r²SCAN+rVV10 gives methanethiol adsorbed on amorphous SiO2 with 4.1 OH per nm² (1.45 nm² cell) (remark: one patch of a glass that a learned potential made; the slab has a lower form) an adsorption-induced change in cell dipole moment, positive with the positive end outward of -0.08 e Å, an adsorption-energy ZPE correction of 0.04 eV and an adsorption entropy from harmonic vibrational frequencies at 250 °C and 1 bar of -139 J/(mol K).

PBE0-D3(BJ)//ωB97X-D3(BJ) predicts that the gas-phase dissociative ionization e⁻ + HfCp2Cl2 → HfCp2Cl⁺ + Cl + 2 e⁻ (remark: not checked against measurements) has a thermodynamic threshold energy at 0 K of 10.48 eV.